Simulation summary

Crystal & Space group & System & Functional & Remark & Result \\
\hline
HfZrO4 & P21 & (111) surface & r2SCAN+rVV10 & may be polar & surface energy γ 1.84 J m-2 \\
Cu1 Sn3 Zr5 (11-22) surface & P6$_3$/mcm & - & r2SCAN & - & E$_{vac}$ − E$_F$ 3.85 eV \\
Lu1 Sb1 Ti1 & I4/mmm & - & r2SCAN & - & ρ 8.43 g/cm3; decomposition energy ΔE$_d$ (compound minus competing phases) 16 meV atom⁻¹; E$_{coh}$ per atom 4.64 eV per atom; total density of states (TDOS) at E$_F$ 0.57 per eV per atom \\
Na4 S8 Sn3 (110) surface & C2/c & - & r2SCAN & - & surface energy γ 0.25 J m-2 \\
In1 Ir1 O4 & Cmmm & - & PBEsol & - & G 73 GPa; modulus of elasticity 194 GPa \\
Ge1 Ni2 Zr1 & Pnma & slab: large & r2SCAN & - & r²SCAN ΔE$_{ads}$(H) -0.734 eV; r²SCAN adsorption energy of CO -2.16 eV \\
Hf7 O32 Pd1 Zr8 & P1 & - & r2SCAN & - & formation energy -3.52 eV per atom \\
Hf2 Hg1 Mo1 & P4/mmm & - & r2SCAN & - & magnetic moment 0.00 Bohr magnetons per atom \\
Cd1 In1 Sb1 Te1 & Pmm2 & - & HSE06 & - & computed energy band gap 0.62 eV \\
Al1 W2 (01-11) surface & P-3m1 & - & r2SCAN & on (01−11), next to W, at a higher saddle than the lowest, with the bond at 1.20 Å & E$_{TS}$ for N$_2$ dissociation in r2SCAN -0.347 eV \\
Bi3 O6 Sm1 & R3 & - & r2SCAN & 4f moments left out & magnetic moment 0.00 Bohr magnetons per atom \\
Ge1 Te4 Th1 & Cmc2$_1$ & - & r2SCAN+rVV10 & - & magnetic moment 0.00 Bohr magnetons per atom \\
Magnéli phase V$_7$O$_{13}$ & - & - & r2SCAN & - & magnetic moment 0.45 Bohr magnetons per atom \\
Al15 Ba2 Mg2 (01-12) surface & R-3m & - & r2SCAN & - & E$_{vac}$ − E$_F$ 3.57 eV \\
Li3Rh2Ga & P-3m1 & - & r2SCAN & with most of the surface rearranged & mean specific surface energy of the Wulff polyhedron 0.874 J m-2; Wulff area fraction of the main facet family 82 %; flatness of the crystal's equilibrium form 1.29; particle elongation (Gibbs–Wulff construction) 1; Wulff shape sphericity Ψ 0.91; E$_{form}$ (5 nm NP) -0.239 eV per atom \\
lanthanum metaphosphate & C222$_1$ & - & HSE06 & - & computed energy band gap 7.51 eV \\
As4 Ga2 Mg1 Si1 & I-42m & - & r2SCANh & - & magnetic moment 0.00 Bohr magnetons per atom \\
K16Na16(TeSeO2)(TeO3)15 & P1 & - & r2SCAN & - & ρ 3.49 g/cm3; decomposition energy ΔE$_d$ (compound minus competing phases) 43 meV atom⁻¹; E$_{coh}$ per atom 3.69 eV per atom \\
Cd2 Gd1 Sn1 (112) surface & P4/mmm & - & r2SCAN & - & surface energy γ 0.89 J m-2 \\
kukharenkoite-(La) (Ba$_2$La(CO$_3$)$_3$F) & - & - & an estimate of Ce³⁺'s light (r2SCAN+U ΔSCF and a learned potential's force constants) & - & estimated Stokes shift of the Ce³⁺ emission 0.44 eV; estimated PL linewidth of each Ce(III) doublet component at T = 300 K 262 meV \\
Co1 Hf1 Sn1 (110) surface & F-43m & spin polarization neglected & r2SCAN & - & E$_{vac}$ − E$_F$ 4.13 eV \\
Cd31 Mo1 Se32 & Pm-3m & - & r2SCAN & - & volume 22.9 Å3/atom \\
Ga1 Hg1 In1 O4 & Imma & - & r2SCAN & - & computed energy band gap 0.78 eV \\
Ba1 Ge1 O8 P2 & P-3 & - & r2SCAN+rVV10 & - & magnetic moment 0.00 Bohr magnetons per atom \\
Au1 Sn1 Ti6 (211) surface & Pm-3 & - & r2SCAN & - & E$_{vac}$ − E$_F$ 3.73 eV \\
Sc2 Se1 Si1 & Cmcm & neutral vacancy on the Se sublattice ($\mathrm{V_{Se}}$) & r2SCAN+rVV10 & - & ΔM$_{tot}$ per vacancy 0.00 Bohr magnetons \\
osmium disilicide & Cmce & - & HSE06 & - & computed minimum direct band gap 1.56 eV \\
niobium diselenide & P-6m2 & - & r2SCAN+D4 & the magnetic order is undecided & largest site-resolved magnetic moment 0.56 Bohr magnetons; saturation magnetisation μ_0M_s 0.15 T; magnitude of the spin polarization at the Fermi level 66 %; magnetic energy difference ΔE = E$_{other}$ − E$_{FM}$ (lowest-energy other order) 1 meV per magnetic atom \\
In2 Pt3 Sb1 & Cmcm & - & r2SCAN+rVV10 & - & magnetic moment 0.00 Bohr magnetons per atom \\
Co7 Mo6 & R-3m & - & r2SCAN & - & formation energy of the most stable exchange antisite pair 0.65 eV \\
σ-Ta$_2$Ir & - & - & r2SCAN & - & formation energy -0.58 eV per atom \\
Ca16Sn15O46(CO2) & P-1 & - & r2SCANh & - & ρ 5.38 g/cm3; decomposition energy ΔE$_d$ (compound minus competing phases) 86 meV atom⁻¹ \\